| Compound | Space group | System | Method | Remark | Result | lab value |
|---|---|---|---|---|---|---|
| CdK<sub>2</sub>GeS<sub>4</sub> | C2 | cell parameters taken from K<sub>2</sub>CdSnS<sub>4</sub> | GGA-PBEsol | without LO-TO splitting | highest zone-center phonon frequency 367 cm-1 | - |
| AlAgMg<sub>2</sub> | P6<sub>3</sub>/mmc | - | PET-OMat-S (machine-learned potential) | - | elastic constant C44 27.38 GPa; Poisson's ratio (Hill average) 0.260; longitudinal speed of sound in a polycrystal 5.131 km/s; transverse speed of sound in a polycrystal 2.921 km/s; elastic Debye temperature 359.0 K | - |
| ordered Mg<sub>0.8</sub>Hg<sub>0.2</sub>Te | R3m | - | r²SCAN | - | formation energy -0.9 eV/atom | - |
| InAs | P4<sub>2</sub>/mnm | - | r²SCAN | - | bulk modulus 53 GPa | InAs (F-43m): bulk modulus 58 GPa (300 K) |